Simulation summary

formula	symmetry	theory	remark	density [g/cm³]	experiment
In4Sn	C2/m	r²SCAN	elastically unstable	7.23	-
Sr2Pd3InAs4	P-4m2, #115	r²SCAN	-	7.13	-
Sr2Au3Ga4Ge	P-4m2	r²SCAN	-	8.69	-
Sr2RhPt3As4	P-4m2, #115	r²SCAN	-	9.78	-
Sr3Ag	Cmcm, #63	r²SCAN	-	3.56	-
CaSbSe2F	P4/nmm	r²SCAN+rVV10	-	5.02	-
B2 PdBe	Pm-3m, #221	r²SCAN	-	8.62	density 8.54 g/cm³ (X-ray density)
CaLa2Ir9	R-3m, #166	r²SCAN	-	15.5	-